Computed values

Crystal; Symmetry; Case; Method; Remark; Bulk modulus B_0 [GPa]; experiment
Ta2WTiSi4; Pmm2; -; PET-OMAD-S (machine-learned potential); -; 182; -
zinc-blende CdS; F-43m; -; r2SCAN+rVV10; -; 63; CdS (P63mc): bulk modulus 61.5 GPa
CdZnTe2; P-4m2; -; Stillinger-Weber (force field); -; 48; -
bcc Na; -; -; r2SCAN; -; 8; bulk modulus 6.42 GPa
ZrCrN2; P-6m2; -; PET-OMat-S (machine-learned potential); -; 185; -
Pm; Fm-3m; -; optB88-vdW; -; 43; Pm (P63/mmc): bulk modulus 38 GPa (298 K)
NiAs-type MgTe; P63/mmc; -; PBEsol; -; 50; -
CoPb; Pm-3m; cell parameters taken from CoSn; PBEsol; -; 189; -
InAlN2; P4/mmm; -; PET-MAD-S 1.6 (machine-learned potential); -; 223; -
Na6BiAs; P4/mmm; -; r2SCAN; doubtful: the result may have an error that comes from the set-up or the analysis; 25; -
CsAg2I3; Cmcm; -; SevenNet-0 (machine-learned potential); -; 9; -
NaBr; P6_3/mmc; hexagonal wurtzite as starting point; revPBE; -; 14; NaBr (Fm-3m): bulk modulus 20.3 GPa (isothermal, static compression)
Mn3Co3Pt2; P-4m2; -; PET-OMat-S (machine-learned potential); -; 149; -
In3P2As; Cm; -; MACE-MPA-0 (machine-learned potential); -; 61; -
CaSi2; P4_332; -; PET-OMat-S (machine-learned potential); -; 66; -
ordered Cd0.8Hg0.2Te; I-4; -; MACE-MPA-0 (machine-learned potential); -; 34; -
CdZnSSe; R3m; -; PET-OMAD-S (machine-learned potential); -; 61; -
SrZn2Ag; P4/mmm; -; PBEsol; -; 50; -
B1 CdTe; -; -; LDA; -; 63; bulk modulus 68.7 GPa (6-coordinate, high-pressure phase)
NaCl-type SrTe; -; -; PET-MAD-S 1.6+D3(BJ) (machine-learned potential); -; 37; bulk modulus 40 GPa
In4PN3; P-43m; -; MACE-MPA-0+D3(BJ) (machine-learned potential); -; 114; -
Sc3In2N5; I4/mmm; -; PBE; -; 181; -
ordered In0.5Ga0.5P0.5As0.5; R3m; cell parameters taken from InGaPSb; PBE; -; 33; -
ordered W0.125Mo0.875N; Cm; -; MACE-MPA-0 (machine-learned potential); doubtful; 370; -